Compound, System, Method, Distance between Li and its nearest neighbor B in the +1 charge state [angstrom], off-center displacement of Li (charge state +1) [angstrom], Distance between Li and its nearest neighbor P in the 0 charge state [angstrom], off-center displacement of Li (charge state 0) [angstrom]
zinc-blende BP, Li_{B}, HSE06 hybrid DFT, 2.12, 1.63, 2.09, 0.03